Simulation summary

Task: estimate the PBEsol result for AuCaBa₂ in Pmmn ((100)-plane biaxial strain: -0.8%).
Answer: electronic DOS in a window of about ±0.2 eV centered on the Fermi energy 1.084 states/eV per atom, ΔE vs. the undeformed cell 0.543 meV per atom and average of the two in-plane principal stresses (tension taken as positive) -0.230 GPa

Task: estimate the vdW-DF2 result for RuSb in Pnma (+2.4% biaxial strain parallel to (010), zero out-of-plane strain).
Answer: electronic DOS in a window of about ±0.2 eV centered on the Fermi energy 1.002 states/eV per atom, ΔE vs. the undeformed cell 16.05 meV per atom and average of the two in-plane principal stresses (tension taken as positive) 5.079 GPa